Simulation summary

1. SiH2Cl2 on an initially clean (110) surface of RuO2, coverage 0.85 per nm², intact: vdW-DF2 (remark: at best metastable, as a reacted form is lower in r2SCAN+rVV10) minimum Cl-Ru distance between adsorbate Cl and surface Ru 2.75 angstrom